DFT results

Ta(CH3O)3(NH2)(ads) → Ta(CH3O)3(NH)(ads) + H(ads) on ε-TaN(10-11) (N termination) by rev-vdW-DF2 (remark: a stray imaginary mode, so a lower structure may lie near) -> N-H distance in the transition state (breaking bond) 1.39 Å, magnitude of the transition state's imaginary frequency (rigid slab) 1420 cm-1, net Bader charge on the adsorbate in the transition state -0.41 e, zero-point correction to the forward barrier -0.16 eV
the reaction NH3* → NH2* + H* on Al/Ni-terminated NiAl(110) by rev-vdW-DF2 -> N-H distance in the transition state (breaking bond) 1.65 Å, magnitude of the transition state's imaginary frequency (rigid slab) 692 cm-1, net Bader charge on the adsorbate in the transition state -0.62 e, zero-point correction to the forward barrier -0.23 eV
*Mo(NH)F5 → *Mo(HF)NF4 on β-Mo2N(001) (Mo/N termination) by rev-vdW-DF2 (remark: a lower path, on which other bonds change too, may exist) -> N-H distance in the transition state (breaking bond) 1.34 Å, F-H distance in the transition state (forming bond) 1.14 Å, magnitude of the transition state's imaginary frequency (rigid slab) 806 cm-1, net Bader charge on the adsorbate in the transition state -1.67 e, zero-point correction to the forward barrier -0.13 eV
reaction N2H4* + Cl* → NH2NH* + HCl* on Mo(110) precovered with 5.3 Cl per nm², 1.12 nm² cell by rev-vdW-DF2 (remark: the layer rearranges into a higher form than its reference, and a lower one may exist) -> N-H distance in the transition state (breaking bond) 1.43 Å, H-Cl distance in the transition state (forming bond) 1.46 Å, magnitude of the transition state's imaginary frequency (rigid slab) 313 cm-1, net Bader charge on the adsorbate in the transition state -0.55 e, zero-point correction to the forward barrier -0.19 eV
decomposition of surface-bound N2H4 to surface-bound NH2NH and hydrogen adatom on Ru(0001) by rev-vdW-DF2 -> N-H distance in the transition state (breaking bond) 1.53 Å, magnitude of the transition state's imaginary frequency (rigid slab) 1205 cm-1, net Bader charge on the adsorbate in the transition state -0.17 e, zero-point correction to the forward barrier -0.26 eV
dissociation of adsorbed CH2NH2 into CH2NH* and H* on Al-terminated θ-CuAl2(001) by rev-vdW-DF2 -> N-H distance in the transition state (breaking bond) 1.53 Å, magnitude of the transition state's imaginary frequency (rigid slab) 1041 cm-1, net Bader charge on the adsorbate in the transition state -1.63 e, zero-point correction to the forward barrier -0.22 eV
the reaction N2H4* → NH2NH* + H* on Rh(111) precovered with 1.3 acac per nm², 1.57 nm² cell, acac: acetylacetonate by rev-vdW-DF2 -> N-H distance in the transition state (breaking bond) 1.60 Å, magnitude of the transition state's imaginary frequency (rigid slab) 777 cm-1, net Bader charge on the adsorbate in the transition state 0.04 e, zero-point correction to the forward barrier -0.24 eV
the reaction NH2* → NH* + H* on Al-terminated Al3Ta(110) by rev-vdW-DF2 -> N-H distance in the transition state (breaking bond) 1.47 Å, magnitude of the transition state's imaginary frequency (rigid slab) 1450 cm-1, net Bader charge on the adsorbate in the transition state -1.46 e, zero-point correction to the forward barrier -0.23 eV
surface reaction NH3(ads) + F(ads) → NH2(ads) + HF(ads) on Ir(211) by rev-vdW-DF2 -> N-H distance in the transition state (breaking bond) 1.84 Å, H-F distance in the transition state (forming bond) 0.98 Å, magnitude of the transition state's imaginary frequency (rigid slab) 224 cm-1, net Bader charge on the adsorbate in the transition state -0.32 e, zero-point correction to the forward barrier -0.10 eV
reaction TiCp(NH)* → TiCpN* + H* on N/Ti-terminated TiN(100) by rev-vdW-DF2 (remark: the barrier may be too low, as DFT didn't follow the whole path) -> N-H distance in the transition state (breaking bond) 1.43 Å, magnitude of the transition state's imaginary frequency (rigid slab) 1228 cm-1, net Bader charge on the adsorbate in the transition state -0.40 e, zero-point correction to the forward barrier -0.11 eV
elementary step NH3* + Cl* ⟶ NH2* + HCl* on Al-terminated γ-phase TiAl(110) by rev-vdW-DF2 -> N-H distance in the transition state (breaking bond) 1.78 Å, H-Cl distance in the transition state (forming bond) 1.37 Å, magnitude of the transition state's imaginary frequency (rigid slab) 256 cm-1, net Bader charge on the adsorbate in the transition state -0.87 e, zero-point correction to the forward barrier -0.15 eV
NH3 + I → NH2 + HI reaction with all species adsorbed on Al/Sc-terminated Al3Sc(111) by rev-vdW-DF2 -> N-H distance in the transition state (breaking bond) 1.76 Å, H-I distance in the transition state (forming bond) 1.74 Å, magnitude of the transition state's imaginary frequency (rigid slab) 257 cm-1, net Bader charge on the adsorbate in the transition state -0.84 e, zero-point correction to the forward barrier -0.18 eV